DFT results

Rh(111) (clean surface), surface Rh atom (bonded to 9 Rh, and to C and Hf of the adsorbate; 0.3 Å above the adsorbate-free surface's top heavy atom) beside intact adsorbed HfCp(NMe2)3, at a coverage of 1.01/nm² by r2SCAN ΔSCF on r2SCAN+rVV10 geometries (remark: its lab check passed, but had no case like this; partly dissociated, with a bond stretched by over 18%) => Rh 3d5/2 BE (vs. EF, one-point calibration to experiment) 307.18 eV, Rh 3d5/2 binding energy shift relative to the substrate peak -0.04 eV, Rh 3d5/2 core-level shift excluding final-state screening, relative to the same line of the substrate -0.37 eV, core-hole screening contribution to the Rh 3d5/2 BE shift relative to the substrate signal 0.33 eV